[r²SCAN] Sr2Ir4InGa3 in P-4m2: first-neighbor distance r(Ir–Ga) = 2.50 Å, first-neighbor distance r(Ir–In) = 2.62 Å, first-neighbor distance r(Sr–Ir) = 3.29 Å
[r²SCAN] AlZn₄Ba₄ in P4₂/n: first-neighbor distance r(Zn–Al) = 2.61 Å, first-neighbor distance r(Ba–Zn) = 3.38 Å
[r²SCAN] Cu₃Mg₃As₄O₁₆ in P2₁/c: first-neighbor distance r(As–O) = 1.64 Å, first-neighbor distance r(Cu–O) = 1.91 Å, first-neighbor distance r(Mg–O) = 1.94 Å
[r²SCAN] Ga₂Au₃Ca in C2/m: first-neighbor distance r(Au–Ga) = 2.50 Å, first-neighbor distance r(Ca–Au) = 3.14 Å, first-neighbor distance r(Ca–Ga) = 3.18 Å
[r²SCAN] Y3In2Al2 in C2/m: shortest Al–Al bond length = 2.65 Å, first-neighbor distance r(In–Al) = 2.76 Å, first-neighbor distance r(Y–In) = 3.11 Å
[r²SCAN] ZrUK₂O₆ in Fm3̄m: first-neighbor distance r(U–O) = 2.09 Å, first-neighbor distance r(Zr–O) = 2.10 Å, first-neighbor distance r(K–O) = 2.96 Å
[r²SCAN] Pd₄LaP₂ in P4₂/mnm: first-neighbor distance r(Pd–P) = 2.45 Å, first-neighbor distance r(La–P) = 3.10 Å
[r²SCAN+rVV10] NbTaSe₄ in P6̄m2: first-neighbor distance r(Ta–Se) = 2.60 Å, first-neighbor distance r(Nb–Se) = 2.61 Å